DFT results

a Si DB backed by three C atoms near the 4H-SiC(1-100)/SiO2 interface (0.2 Å into the 4H-SiC from interface 1, total charge 0, reaction: Si• + H2O → Si-OH + H) was studied in HISS (remark: one path at one site in one model; not checked against measurements), where its forward energy barrier equals 1.41 eV.
a regular Si-O bond near the interface of amorphous SiO2 on β-Ga2O3(-201) (1.7 Å into the amorphous SiO2 from interface 1, total charge 0, reaction: Si-O + H2 → Si-H + H-O) was studied in HISS (remark: one path at one site in one model; the bonds that change differ from those named; an end point may not be fully relaxed; more than one step, with one saddle converged; the reactants have a lower arrangement; not checked against measurements), where its forward energy barrier equals 1.20 eV.
a threefold-coordinated Si atom with one dangling bond and three O neighbours, near the interface between SiO2 and Si0.75Ge0.25(110) strained to the Si lattice (4.3 Å into the amorphous SiO2 from interface 2, total charge 0, reaction: Si-Cl + H2O → Si-OH + HCl) was studied in RPBE (remark: one path at one site in one model; an end point may not be fully relaxed; not checked against measurements), where its forward energy barrier equals 1.21 eV, its reverse activation energy equals 0.46 eV and its energy of reaction (final minus initial state) equals 0.75 eV.
a regular O atom near the interface of SiO2 on Si0.5Ge0.5(001) strained to Si (0.3 Å into the Si0.5Ge0.5 from interface 1, total charge +1, reaction: H in a bond of the channel → H on the interface's O) was studied in HISS (remark: one path at one site in one model; more than one step, with one saddle converged; not checked against measurements), where its forward energy barrier equals 1.87 eV and its reverse activation energy equals 1.65 eV.